Simulation summary

PBE run on Ge3C (P3m1, trigonal) finished: volumetric mass density = 4.935 g/cc, average nearest-neighbor distance = 2.193 Å, unit-cell parameter a = 3.821 Å, lattice parameter c = 12.24 Å, ⟨d⟩ from the C site to its 4 NNs = 2.176 Å
PBE run on Pb2SSe (Pmm2, orthorhombic) finished: V/N = 28.8 Å3/atom
PBEsol run on Sn3S2Se4, sheet (remark: doubtful) finished: IP = 6.23 eV
PBE+D3(BJ) run on InVP2Br2 (P-6m2), +1% biaxial strain in the (0001) plane finished: lattice strain Δd/d0 of the (0001) planes = -0.267 %
LDA run on Sr2TiNbO6 (P4/mmm), +2.4% biaxial strain in the (110) plane finished: density of states N(E) averaged over approximately EF ± 0.2 eV = 0.218 states/eV per atom
r²SCAN run on WMo7N8 (P3m1), +0.5% biaxial strain in the (0001) plane finished: lattice strain Δd/d0 of the (0001) planes = -0.309 %
PBE run on SrHoNiAs2 (Cmc21, orthorhombic) finished: unit-cell parameter a = 4.172 Å, unit cell dimension b = 16.07 Å, lattice parameter c = 6.983 Å
r²SCAN+D3(BJ) run on Mg2Cd3Sn3O8 (P4mm, tetragonal) (remark: doubtful: it includes the strain energy of another functional's geometry) finished: ΔHf = -1.45 eV per atom
HSE06@PBE run on InGaAl4N6 (Cm) finished: theoretical band gap = 3.65 eV
LDA run on Pd3AlPb2I2 (Imm2, orthorhombic) finished: V/N = 24.6 Å3/atom
MACE-MPA-0 (machine-learned potential) run on Co2FeMg (P4/mmm, tetragonal) finished: G_Hill = 69.50 GPa, isotropic Young's modulus in the Voigt–Reuss–Hill (VRH) scheme = 176.6 GPa, elastic constant C11 = 200.7 GPa, elastic constant C12 = 90.22 GPa, elastic constant C13 = 102.8 GPa, elastic constant C33 = 163.7 GPa
r²SCAN run on AgSbO3 (Fd-3m) finished: bulk modulus K = 149 GPa
PBE+D2 run on antifluorite rubidium telluride (Fm-3m, cubic) finished: low-frequency dielectric constant = 5.0
r²SCAN run on Fe3CoB4 (Pm, monoclinic), +2% [001] uniaxial strain, lateral dimensions fixed finished: average nearest-neighbor distance = 1.960 Å, minimum distance from Fe to its nearest neighbors = 2.105 Å, longest Fe–neighbour distance in the first coordination sphere = 2.214 Å
HSE06 run on RbCuTiN2 (P-4m2, tetragonal) finished: theoretical band gap = 1.88 eV
PBEsol run on Ga2ScAlO6 (P1, triclinic), under biaxial strain of +1.5% in the (100) plane, other dimensions fixed finished: strain energy = 5.243 meV per atom, mean in-plane stress (negative in compression) = 5.047 GPa